Li2CdCl2Br2 (Cmmm)
functional: PET-MAD-S 1.6 (machine-learned potential)
volume: 22.6 Å3/atom

Sc2InAl3N6 (P-3m1)
functional: PBEsol
E_form: -1.28 eV per atom

Hf6ZrTiRh4 (I4mm)
functional: PET-MAD-S 1.6 (machine-learned potential)
volume: 18.4 Å3/atom

Fe5Rh (C2/m)
functional: HSE06
magnetic moment: 2.63 μ_B/atom